Simulation summary

According to DFT-PBEsol, Zr$_2$N$_2$O in I4/mmm (+3% biaxial strain in the (100) plane) (remark: doubtful) has an average electron effective mass of 0.36 m₀.
At the rSCAN level, Ge$_4$STe$_3$ in R3m (remark: doubtful: the gap is so narrow that the bands may be inverted) shows an average electron effective mass of 0.25 m₀.
According to rev-vdW-DF2, SO$_2$ in Aea2 (-1% uniaxial strain along [010]) has an average electron effective mass of 2.49 m₀.
At the OFR2 level, C6H18N8O6Te2 in P-1 shows an average electron effective mass of 2.73 m₀.
According to DFT-HSE06, CsSbTe$_2$ in R3m (+3.6% shear strain between [0001] and [11-20]) has an average electron effective mass of 0.16 m₀.
According to GLLB-SC, Zn$_4$SeTe$_2$S in Cm (+0.8% uniaxial strain along [001]) has an average electron effective mass of 0.13 m₀.
According to vdW-DF, LiGaSnSe$_4$ in I$\bar{4}$ has an average electron effective mass of 0.26 m₀.
According to DFT-r2SCAN, Sb$_4$Ta$_2$O$_{11}$ in P$\bar{1}$ (+3% biaxial strain in the (001) plane, other dimensions held) (remark: doubtful) has an average electron effective mass of 0.79 m₀.